Calculated properties

## monoclinic GaTlK<sub>2</sub>Se<sub>6</sub> [Cm, no. 8]
OFR2 results
volume per atom: 28.1 Å^3/atom

## β-tin [I4<sub>1</sub>/amd, no. 141], +1% biaxial strain parallel to (110)
PBEsol+D3(BJ) results
mean density of states in a window of roughly ±0.2 eV centred on E<sub>F</sub>: 0.449 states/eV per atom
average band velocity magnitude at E<sub>F</sub>: 13.05 10⁵ m/s
direction-averaged Drude plasma frequency: 9.235 eV
product of resistivity and electron mean free path, averaged over directions: 8.251 10⁻¹⁶ Ω m²
elastic strain energy: 1.750 meV/atom
average in-plane normal stress (+ tensile, − compressive): 1.123 GPa

## Co3Si [P63/mmc], +1% biaxial strain in the (10-10) plane
PET-MAD-S 1.6 (machine-learned potential) results
elastic strain energy: 2.937 meV/atom
average in-plane normal stress (+ tensile, − compressive): 4.628 GPa

## trigonal Al<sub>2</sub>SrC<sub>2</sub> [P-3m1, no. 164], +1% biaxial strain parallel to (0001)
DFT-r2SCAN results
computed energy gap: 0.70 eV

## tetragonal ordered Mg<sub>0.2</sub>Cd<sub>0.8</sub>Te [I-4, no. 82]
B3LYP results
computed energy gap: 2.09 eV

## Pt5Au [P4/mmm], +2.4% biaxial strain in the (001) plane
SevenNet-0 (machine-learned potential) results
volume per atom: 16.1 Å^3/atom

## B3AlPSb3 [R3m]
MACE-MPA-0 (machine-learned potential) results
remark: without LO-TO splitting
highest-frequency Γ mode without LO–TO splitting: 510 1/cm

## HgZn3TeS3 [Cm]
Stillinger-Weber (force field) results
shear sound speed (polycrystalline): 2.305 km/s
Debye temperature from elastic constants: 269.1 K

## rhombohedral CuCNSe [R3m, no. 160]
DFT-HSE06 results
computed energy gap: 3.14 eV

## hexagonal BeLiP [P-6m2, no. 187]
DFT-PBEsol results
mean density of states in a window of roughly ±0.2 eV centred on E<sub>F</sub>: 0.133 states/eV per atom
polycrystalline shear modulus in the Voigt-Reuss-Hill approximation: 26.68 GPa
E<sub>VRH</sub>: 68.89 GPa
elastic modulus C<sub>11</sub>: 209.2 GPa
elastic modulus C<sub>12</sub>: 63.30 GPa
elastic modulus C<sub>13</sub>: 1.83 GPa

## cubic PdAuY<sub>2</sub> [Fm-3m, no. 225]
DFT-r2SCAN results
theoretical density: 8.972 g/cm3
mean distance to the closest neighbouring atom: 3.070 angstrom
cell parameter a: 7.089 angstrom
mean bond length between the Au site and its 8 nearest neighbours: 3.070 angstrom

## monoclinic ZnCd<sub>2</sub>MgS<sub>4</sub> [Pm, no. 6]
OFR2 results
volume per atom: 22.8 Å^3/atom

## rhombohedral ordered ZnS<sub>0.5</sub>Se<sub>0.5</sub> [R3m, no. 160], +1% biaxial strain parallel to (0001)
MACE-MPA-0+D3(BJ) (machine-learned potential) results
volume per atom: 21.4 Å^3/atom

## rhombohedral ordered Mg<sub>0.5</sub>Zn<sub>0.5</sub>Se [R-3m, no. 166]
SG4 results
elastic modulus C<sub>33</sub>: 133.5 GPa
elastic modulus C<sub>44</sub>: 38.40 GPa
Poisson's ratio ν<sub>H</sub> in the Hill approximation: 0.275
longitudinal wave speed c<sub>L</sub> in a polycrystal: 4.876 km/s
shear sound speed (polycrystalline): 2.719 km/s
Debye temperature from elastic constants: 336.8 K

## vanadium aluminum carbide MAX phase, -1% biaxial strain parallel to (10-10)
DFT-HSE06 results
computed energy gap: 0.00 eV
experiment: unstrained V2AlC (MAX phase, P63/mmc): band gap 0 eV (a metal, no gap)

## HfZr3STe7 [P3m1]
DFT (LDA) results
volume per atom: 26.8 Å^3/atom